Calculated properties

r²SCAN predicts that Ca3Ir8B6 (Fmmm) has a number of electrons in occupied 5d states per Ir atom of 8.0, an iridium 5d band centre (filled states only, Fermi level at zero) of -3.49 eV, a number of electrons in occupied 2p states per B atom of 2.6 and a boron 2p band centre (filled states only, Fermi level at zero) of -4.67 eV.

r²SCAN gives hexagonal SmAuIn (P-62m) a number of electrons in occupied 5p states per In atom of 2.4 and an indium 5p band centre (filled states only, Fermi level at zero) of -2.63 eV.

r²SCAN+U gives VO(H2PO4)2 (P4/ncc) a number of electrons in occupied 2p states per O atom of 5.0 and a DOS-weighted average of E − E_VBM over occupied O 2p states of -4.41 eV.

r²SCAN+rVV10 gives La4Sb2N2Se (C2/m) a number of electrons in occupied 5p states per Sb atom of 3.6, an antimony 5p band centre (filled states only, Fermi level at zero) of -2.22 eV, a number of electrons in occupied 2p states per N atom of 3.8, a nitrogen 2p band centre (filled states only, Fermi level at zero) of -2.46 eV, a number of electrons in occupied 4p states per Se atom of 4.6 and a selenium 4p band centre (filled states only, Fermi level at zero) of -3.66 eV.

r²SCAN gives cubic Ba4Cu3O6Se (Im-3m) a number of electrons in occupied 5p states per Ba atom of 5.9, a barium 5p band centre (filled states only, Fermi level at zero) of -12.07 eV, a number of electrons in occupied 3d states per Cu atom of 9.3, a copper 3d band centre (filled states only, Fermi level at zero) of -2.86 eV, a number of electrons in occupied 2p states per O atom of 5.2 and an oxygen 2p band centre (filled states only, Fermi level at zero) of -3.06 eV.

r²SCAN+rVV10 predicts that triclinic C15H15N3S (P-1) has a number of electrons in occupied 2p states per C atom of 2.8, a DOS-weighted average of E − E_VBM over occupied C 2p states of -5.00 eV, a number of electrons in occupied 1s states per H atom of 0.7, a DOS-weighted average of E − E_VBM over occupied H 1s states of -6.06 eV, a number of electrons in occupied 2p states per N atom of 3.5 and a DOS-weighted average of E − E_VBM over occupied N 2p states of -5.77 eV.

r²SCAN gives tetragonal CaAu3Ge (P4/nmm) a number of electrons in occupied 5d states per Au atom of 9.7, a gold 5d band centre (filled states only, Fermi level at zero) of -4.83 eV, a number of electrons in occupied 4s states per Ge atom of 1.6, a germanium 4s band centre (filled states only, Fermi level at zero) of -9.28 eV, a number of electrons in occupied 4p states per Ge atom of 3.4 and a germanium 4p band centre (filled states only, Fermi level at zero) of -3.69 eV.

r²SCAN predicts that monoclinic Pb2(SeO4)F2 (C2/c) has a number of electrons in occupied 2p states per O atom of 4.9, a DOS-weighted average of E − E_VBM over occupied O 2p states of -2.84 eV, a number of electrons in occupied 2p states per F atom of 5.6 and a DOS-weighted average of E − E_VBM over occupied F 2p states of -3.24 eV.

r²SCAN gives orthorhombic Y2CuZn2 (Immm) a number of electrons in occupied 4d states per Y atom of 2.4, an yttrium 4d band centre (filled states only, Fermi level at zero) of -1.68 eV, a number of electrons in occupied 3d states per Cu atom of 9.7, a copper 3d band centre (filled states only, Fermi level at zero) of -3.14 eV, a number of electrons in occupied 3d states per Zn atom of 9.9 and a zinc 3d band centre (filled states only, Fermi level at zero) of -7.39 eV.

r²SCAN predicts that trigonal Ca3Ag2Sn (P-3m1) has a number of electrons in occupied 4d states per Ag atom of 9.9, a silver 4d band centre (filled states only, Fermi level at zero) of -4.95 eV, a number of electrons in occupied 5s states per Sn atom of 1.7, a tin 5s band centre (filled states only, Fermi level at zero) of -7.22 eV, a number of electrons in occupied 5p states per Sn atom of 4.2 and a tin 5p band centre (filled states only, Fermi level at zero) of -1.70 eV.

r²SCAN+U predicts that orthorhombic CaMn2O(PO4)2 (Pnma) has a number of electrons in occupied 3d states per Mn atom of 4.9, a DOS-weighted average of E − E_VBM over occupied Mn 3d states of -3.96 eV, a number of electrons in occupied 3p states per P atom of 1.0, a DOS-weighted average of E − E_VBM over occupied P 3p states of -6.30 eV, a number of electrons in occupied 2p states per O atom of 5.1 and a DOS-weighted average of E − E_VBM over occupied O 2p states of -4.01 eV.

r²SCAN+rVV10 gives tetragonal USnTe (P4/nmm) a number of electrons in occupied 6d states per U atom of 2.6, a number of electrons in occupied 5f states per U atom of 3.0, a uranium 5f band centre (filled states only, Fermi level at zero) of -0.41 eV, a number of electrons in occupied 5s states per Sn atom of 1.3, a tin 5s band centre (filled states only, Fermi level at zero) of -6.94 eV and a number of electrons in occupied 5p states per Sn atom of 2.6.

r²SCAN predicts that Pt3Zn4 (R-3m) has a number of electrons in occupied 5d states per Pt atom of 9.4, a platinum 5d band centre (filled states only, Fermi level at zero) of -3.34 eV, a number of electrons in occupied 3d states per Zn atom of 10 and a zinc 3d band centre (filled states only, Fermi level at zero) of -7.23 eV.

r²SCAN+rVV10 predicts that monoclinic TiTaSe4 (C2/m) has a number of electrons in occupied 3d states per Ti atom of 2.7, a titanium 3d band centre (filled states only, Fermi level at zero) of -3.01 eV, a number of electrons in occupied 5d states per Ta atom of 3.8, a number of electrons in occupied 4p states per Se atom of 4.4 and a selenium 4p band centre (filled states only, Fermi level at zero) of -3.49 eV.

r²SCAN+rVV10 gives orthorhombic ordered SbTe0.5Se2.5 (Cmcm) a number of electrons in occupied 5s states per Sb atom of 1.9, an antimony 5s band centre (filled states only, Fermi level at zero) of -8.65 eV, a number of electrons in occupied 5p states per Sb atom of 2.5, a number of electrons in occupied 5s states per Te atom of 1.9, a tellurium 5s band centre (filled states only, Fermi level at zero) of -12.01 eV and a number of electrons in occupied 5p states per Te atom of 3.3.

r²SCAN gives tetragonal GdBiCu2O2S2 (P4mm) a number of electrons in occupied 5d states per Gd atom of 1.3, a DOS-weighted average of E − E_VBM over occupied Gd 5d states of -4.33 eV, a number of electrons in occupied 4f states per Gd atom of 7.1, a DOS-weighted average of E − E_VBM over occupied Gd 4f states of -4.73 eV, a number of electrons in occupied 6s states per Bi atom of 1.8 and a DOS-weighted average of E − E_VBM over occupied Bi 6s states of -9.78 eV.

r²SCAN predicts that hexagonal Ti4SnC2As (P-6m2) has a number of electrons in occupied 3d states per Ti atom of 2.9, a titanium 3d band centre (filled states only, Fermi level at zero) of -2.55 eV, a number of electrons in occupied 5s states per Sn atom of 1.5, a tin 5s band centre (filled states only, Fermi level at zero) of -7.72 eV, a number of electrons in occupied 5p states per Sn atom of 2.9 and a number of electrons in occupied 2p states per C atom of 3.4.

r²SCAN predicts that tetragonal HoNiSb2 (P4/nmm) has a number of electrons in occupied 5p states per Sb atom of 3.5 and an antimony 5p band centre (filled states only, Fermi level at zero) of -3.43 eV.

r²SCAN+rVV10 predicts that orthorhombic Rb2PtSb2 (Cmcm) has a number of electrons in occupied 4p states per Rb atom of 6.0, a DOS-weighted average of E − E_VBM over occupied Rb 4p states of -12.00 eV, a number of electrons in occupied 5d states per Pt atom of 9.2, a DOS-weighted average of E − E_VBM over occupied Pt 5d states of -2.26 eV, a number of electrons in occupied 5s states per Sb atom of 1.7 and a DOS-weighted average of E − E_VBM over occupied Sb 5s states of -8.77 eV.

r²SCAN+rVV10 gives monoclinic ZnN2H4Te (P21) a number of electrons in occupied 5s states per Te atom of 1.9, a DOS-weighted average of E − E_VBM over occupied Te 5s states of -10.76 eV, a number of electrons in occupied 5p states per Te atom of 5.1 and a DOS-weighted average of E − E_VBM over occupied Te 5p states of -1.90 eV.

r²SCAN+rVV10 predicts that triclinic C18H11ClN3O4Re (P-1) has a number of electrons in occupied 5d states per Re atom of 5.8, a DOS-weighted average of E − E_VBM over occupied Re 5d states of -2.06 eV, a number of electrons in occupied 2p states per C atom of 2.6, a DOS-weighted average of E − E_VBM over occupied C 2p states of -5.14 eV, a number of electrons in occupied 2p states per O atom of 4.5 and a DOS-weighted average of E − E_VBM over occupied O 2p states of -5.42 eV.

r²SCAN predicts that monoclinic Sc3Pd2Ge4 (C2/m) has a number of electrons in occupied 4p states per Ge atom of 3.1 and a germanium 4p band centre (filled states only, Fermi level at zero) of -3.28 eV.

r²SCAN predicts that tetragonal ThIr2Ge2 (P4/nmm) has a number of electrons in occupied 4s states per Ge atom of 1.3, a germanium 4s band centre (filled states only, Fermi level at zero) of -9.58 eV, a number of electrons in occupied 4p states per Ge atom of 2.7 and a germanium 4p band centre (filled states only, Fermi level at zero) of -4.10 eV.

r²SCAN+U gives monoclinic CdCo3P8O24 (C2) a number of electrons in occupied 2p states per O atom of 5.0 and a DOS-weighted average of E − E_VBM over occupied O 2p states of -3.88 eV.

r²SCAN+rVV10 gives triclinic C26H28Cl2CuN4O8 (P-1) a number of electrons in occupied 2p states per C atom of 2.6, a DOS-weighted average of E − E_VBM over occupied C 2p states of -5.61 eV, a number of electrons in occupied 2p states per O atom of 4.7, a DOS-weighted average of E − E_VBM over occupied O 2p states of -4.04 eV, a number of electrons in occupied 3p states per Cl atom of 5.7 and a DOS-weighted average of E − E_VBM over occupied Cl 3p states of -1.55 eV.

r²SCAN+rVV10 predicts that orthorhombic K2TeSe2 (Cmc21) has a number of electrons in occupied 3p states per K atom of 6.0, a DOS-weighted average of E − E_VBM over occupied K 3p states of -13.85 eV, a number of electrons in occupied 5s states per Te atom of 1.9, a DOS-weighted average of E − E_VBM over occupied Te 5s states of -11.14 eV, a number of electrons in occupied 5p states per Te atom of 3.9 and a DOS-weighted average of E − E_VBM over occupied Te 5p states of -3.05 eV.

r²SCAN predicts that Y3GaSi3 (Imm2) has a number of electrons in occupied 3p states per Si atom of 2.9 and a silicon 3p band centre (filled states only, Fermi level at zero) of -3.33 eV.

r²SCAN+rVV10 gives monoclinic C5H13ClN2O2S (P21/m) a number of electrons in occupied 2p states per N atom of 3.6, a DOS-weighted average of E − E_VBM over occupied N 2p states of -5.81 eV, a number of electrons in occupied 3p states per S atom of 1.4, a DOS-weighted average of E − E_VBM over occupied S 3p states of -6.62 eV, a number of electrons in occupied 3p states per Cl atom of 5.7 and a DOS-weighted average of E − E_VBM over occupied Cl 3p states of -0.44 eV.

r²SCAN predicts that hexagonal AuInO2 (P63/mmc) has a number of electrons in occupied 2p states per O atom of 4.9 and a DOS-weighted average of E − E_VBM over occupied O 2p states of -4.41 eV.

r²SCAN predicts that Ba2LaBiO6 (P21/c) has a number of electrons in occupied 5p states per Ba atom of 5.9, a DOS-weighted average of E − E_VBM over occupied Ba 5p states of -10.54 eV, a number of electrons in occupied 5d states per La atom of 1.3, a DOS-weighted average of E − E_VBM over occupied La 5d states of -1.89 eV, a number of electrons in occupied 4f states per La atom of 0.3 and a DOS-weighted average of E − E_VBM over occupied La 4f states of -0.92 eV.

r²SCAN predicts that cubic AgSe2 (Pa-3) has a number of electrons in occupied 4d states per Ag atom of 9.7, a silver 4d band centre (filled states only, Fermi level at zero) of -4.17 eV, a number of electrons in occupied 4p states per Se atom of 4.4 and a selenium 4p band centre (filled states only, Fermi level at zero) of -3.44 eV.

r²SCAN gives Ag2Ga2Bi (P4/mbm) a number of electrons in occupied 6s states per Bi atom of 1.8, a bismuth 6s band centre (filled states only, Fermi level at zero) of -10.81 eV, a number of electrons in occupied 6p states per Bi atom of 3.0 and a bismuth 6p band centre (filled states only, Fermi level at zero) of -3.21 eV.